Simulation summary

Compound	Symmetry	Theory	Remark	Magnetic moment [μB per atom]
UPt2Si2	P4/nmm	r²SCAN	-	0.0
Ti3Ge3Sb2S	P21/m	r²SCAN	-	0.0
TbAl2Si2	P-3m1	r²SCAN	4f moments left out	0.0
NdNi2SnSb	P4/nmm	r²SCAN	4f moments left out	0.0
thallium tetrafluoroborate (TlBF4)	I41/amd	r²SCAN	-	0.0
CaI2	R-3m	r²SCAN+rVV10	-	0.0
RbPtGe2Sb	I4mm	r²SCAN+rVV10	-	0.0
mercury tungstate (HgWO4)	C2/c	r²SCAN+rVV10	-	0.0
LiIn(CN2)2	Pbcn	r²SCAN	-	0.0
ThPb3	Pm-3m	GGA-PBE	-	0.0
CsTl2I3	Immm	r²SCAN+rVV10	-	0.0
L21-Ni2TiAl	-	r²SCAN	-	0.0
WTeSe	C2/m	optB86b-vdW	-	0.0
Ca2NiCu	Fm-3m	r²SCAN	-	0.0
B19 TiAu martensite	-	r²SCAN+rVV10	-	0.0
CsCl-type ZrZn	-	r²SCAN+rVV10	-	0.0
NaScGaF7	C2	r²SCAN	-	0.0
Zr2Ir2Zn	Immm	r²SCAN	-	0.0
Ir7Al	Fm-3m	GGA-PBEsol	-	0.0
TaS2	P63mc	r²SCAN+D4	-	0.0
CaAlGeH	P3m1	r²SCAN+rVV10	-	0.0
strontium zinc oxide (SrZnO2)	Pnma	r²SCAN+rVV10	-	0.0
Li3Mg2TaO6	C2/m	r²SCAN	-	0.0
TmIn2	Cmmm	r²SCAN	4f moments left out	0.0
V4CuGe3	I4/mcm	DFT-LDA	-	0.0
beta-silver mercury iodide	-	r²SCAN	-	0.0
ThNF	P4/nmm	r²SCAN+D4	-	0.0
NaAuGe	Imm2	GGA-PBE	-	0.0
NaHf4P5	P63/mmc	r²SCAN	-	0.0
CaY2Cu3Si3	P3m1	r²SCAN	-	0.0
Ti2AlSi3	Amm2	r²SCAN	-	0.0
RbCoS2	R-3m	r²SCAN+rVV10	-	0.0